Computed values

Task: estimate the HSE06 result for copper silver phosphide (Cu₃AgP₈) (Pc, No. 7).
Answer: κ_L along a at 300 K (HSE06, BTE) 0.47 W m⁻¹ K⁻¹, bb component of the lattice thermal conductivity tensor at 300 K (BTE with HSE06 force constants) 0.55 W m⁻¹ K⁻¹, HSE06 lattice thermal conductivity κ_lat in the c direction at 300 K from the phonon Boltzmann equation 0.93 W m⁻¹ K⁻¹, κ-weighted median phonon MFP (HSE06, BTE, 300 K) 2.5 nm, average isotopically pure lattice thermal conductivity at 300 K (BTE, HSE06) 0.60 W m⁻¹ K⁻¹ and fraction of the scattering of heat-carrying phonons arising from four-phonon (4ph) processes in an HSE06 Boltzmann transport calculation at 300 K 17.0 %

Task: estimate the HSE06 result for lithium niobium oxide (Li₇NbO₆) (R3, No. 146).
Answer: κ_L along a at 300 K (HSE06, BTE) 3.05 W m⁻¹ K⁻¹, bb component of the lattice thermal conductivity tensor at 300 K (BTE with HSE06 force constants) 3.05 W m⁻¹ K⁻¹, HSE06 lattice thermal conductivity κ_lat in the c direction at 300 K from the phonon Boltzmann equation 4.22 W m⁻¹ K⁻¹, κ-weighted median phonon MFP (HSE06, BTE, 300 K) 16.9 nm, average isotopically pure lattice thermal conductivity at 300 K (BTE, HSE06) 3.45 W m⁻¹ K⁻¹ and four-phonon contribution to the total scattering rate of heat-carrying phonons at 300 K (HSE06) 9 %

Q: What does HSE06 give for Be₂PN₃ (Cc, No. 9)?
A: The κ_L along a at 300 K (HSE06, BTE) is 146.19 W m⁻¹ K⁻¹, the bb component of the lattice thermal conductivity tensor at 300 K (BTE with HSE06 force constants) is 125.62 W m⁻¹ K⁻¹, the HSE06 lattice thermal conductivity κ_lat in the c direction at 300 K from the phonon Boltzmann equation is 172.15 W m⁻¹ K⁻¹, the κ-weighted median phonon MFP (HSE06, BTE, 300 K) is 177.4 nm, the average isotopically pure lattice thermal conductivity at 300 K (BTE, HSE06) is 145.56 W m⁻¹ K⁻¹ and the fraction of the scattering of heat-carrying phonons arising from four-phonon (4ph) processes in an HSE06 Boltzmann transport calculation at 300 K is 2.2 %.

Task: estimate the HSE06 result for Sm₂B₄O₉ (P-1, No. 2).
Answer: κ_L along a at 300 K (HSE06, BTE) 5.22 W m⁻¹ K⁻¹, bb component of the lattice thermal conductivity tensor at 300 K (BTE with HSE06 force constants) 4.17 W m⁻¹ K⁻¹, HSE06 lattice thermal conductivity κ_lat in the c direction at 300 K from the phonon Boltzmann equation 4.72 W m⁻¹ K⁻¹, κ-weighted median phonon MFP (HSE06, BTE, 300 K) 54.3 nm, average isotopically pure lattice thermal conductivity at 300 K (BTE, HSE06) 4.63 W m⁻¹ K⁻¹ and fraction of the scattering of heat-carrying phonons arising from four-phonon (4ph) processes in an HSE06 Boltzmann transport calculation at 300 K 4.4 %

Task: estimate the HSE06 result for rock salt zinc monoxide.
Answer: κ_L along a at 300 K (HSE06, BTE) 10.03 W m⁻¹ K⁻¹, bb component of the lattice thermal conductivity tensor at 300 K (BTE with HSE06 force constants) 10.03 W m⁻¹ K⁻¹, HSE06 lattice thermal conductivity κ_lat in the c direction at 300 K from the phonon Boltzmann equation 10.03 W m⁻¹ K⁻¹, κ-weighted median phonon MFP (HSE06, BTE, 300 K) 45.1 nm, average isotopically pure lattice thermal conductivity at 300 K (BTE, HSE06) 10.15 W m⁻¹ K⁻¹ and fraction of the scattering of heat-carrying phonons arising from four-phonon (4ph) processes in an HSE06 Boltzmann transport calculation at 300 K 19.0 %
In experiments on ZnO (P63mc), the thermal conductivity is 54 W/(m K) (single crystal, along c, 300 K). In experiments on ZnO (wurtzite, P63mc), the thermal conductivity is 60 W/(m K) (in the basal plane).

Task: estimate the HSE06 result for GdCuO2 (Pnma) (remark: without scattering by spins).
Answer: κ_L along a at 300 K (HSE06, BTE) 5.30 W m⁻¹ K⁻¹, bb component of the lattice thermal conductivity tensor at 300 K (BTE with HSE06 force constants) 10.22 W m⁻¹ K⁻¹, HSE06 lattice thermal conductivity κ_lat in the c direction at 300 K from the phonon Boltzmann equation 6.65 W m⁻¹ K⁻¹, average isotopically pure lattice thermal conductivity at 300 K (BTE, HSE06) 7.48 W m⁻¹ K⁻¹ and κ_ph at 300 K along the most thermally conductive direction, from the BTE at the HSE06 level 10.22 W m⁻¹ K⁻¹

Task: estimate the HSE06 result for lutetium copper oxide (LuCuO₃) (Pnma, No. 62).
Answer: κ_L along a at 300 K (HSE06, BTE) 4.02 W m⁻¹ K⁻¹, bb component of the lattice thermal conductivity tensor at 300 K (BTE with HSE06 force constants) 9.67 W m⁻¹ K⁻¹, HSE06 lattice thermal conductivity κ_lat in the c direction at 300 K from the phonon Boltzmann equation 5.51 W m⁻¹ K⁻¹, κ-weighted median phonon MFP (HSE06, BTE, 300 K) 24.7 nm, average isotopically pure lattice thermal conductivity at 300 K (BTE, HSE06) 6.45 W m⁻¹ K⁻¹ and fraction of the scattering of heat-carrying phonons arising from four-phonon (4ph) processes in an HSE06 Boltzmann transport calculation at 300 K 5.8 %

Q: What does HSE06 give for barium copper oxide (Ba₂CuO₃) (Immm, No. 71) (remark: without scattering by spins)?
A: The κ_L along a at 300 K (HSE06, BTE) is 4.76 W m⁻¹ K⁻¹, the bb component of the lattice thermal conductivity tensor at 300 K (BTE with HSE06 force constants) is 5.98 W m⁻¹ K⁻¹, the HSE06 lattice thermal conductivity κ_lat in the c direction at 300 K from the phonon Boltzmann equation is 4.98 W m⁻¹ K⁻¹, the average isotopically pure lattice thermal conductivity at 300 K (BTE, HSE06) is 5.26 W m⁻¹ K⁻¹ and the κ_ph at 300 K along the most thermally conductive direction, from the BTE at the HSE06 level is 5.98 W m⁻¹ K⁻¹.

Task: estimate the HSE06 result for Zn2SnSiN4 (Pmn21).
Answer: κ_L along a at 300 K (HSE06, BTE) 41.56 W m⁻¹ K⁻¹, bb component of the lattice thermal conductivity tensor at 300 K (BTE with HSE06 force constants) 34.42 W m⁻¹ K⁻¹, HSE06 lattice thermal conductivity κ_lat in the c direction at 300 K from the phonon Boltzmann equation 43.23 W m⁻¹ K⁻¹, κ-weighted median phonon MFP (HSE06, BTE, 300 K) 386.8 nm, average isotopically pure lattice thermal conductivity at 300 K (BTE, HSE06) 43.15 W m⁻¹ K⁻¹ and fraction of the scattering of heat-carrying phonons arising from four-phonon (4ph) processes in an HSE06 Boltzmann transport calculation at 300 K 4.0 %

Task: estimate the HSE06 result for potassium zinc gallium phosphide (KZnGa₃P₄) (P3m1, No. 156) (remark: k-mesh untested).
Answer: κ_L along a at 300 K (HSE06, BTE) 9.72 W m⁻¹ K⁻¹, bb component of the lattice thermal conductivity tensor at 300 K (BTE with HSE06 force constants) 9.72 W m⁻¹ K⁻¹, HSE06 lattice thermal conductivity κ_lat in the c direction at 300 K from the phonon Boltzmann equation 1.43 W m⁻¹ K⁻¹, average isotopically pure lattice thermal conductivity at 300 K (BTE, HSE06) 7.20 W m⁻¹ K⁻¹ and κ_ph at 300 K along the most thermally conductive direction, from the BTE at the HSE06 level 9.72 W m⁻¹ K⁻¹

Task: estimate the HSE06 result for silver copper indium sulfide (AgCuIn₂S₄) (I-4, No. 82).
Answer: κ_L along a at 300 K (HSE06, BTE) 3.12 W m⁻¹ K⁻¹, bb component of the lattice thermal conductivity tensor at 300 K (BTE with HSE06 force constants) 3.12 W m⁻¹ K⁻¹, HSE06 lattice thermal conductivity κ_lat in the c direction at 300 K from the phonon Boltzmann equation 3.29 W m⁻¹ K⁻¹, κ-weighted median phonon MFP (HSE06, BTE, 300 K) 106.6 nm, average isotopically pure lattice thermal conductivity at 300 K (BTE, HSE06) 3.18 W m⁻¹ K⁻¹ and fraction of the scattering of heat-carrying phonons arising from four-phonon (4ph) processes in an HSE06 Boltzmann transport calculation at 300 K 29.5 %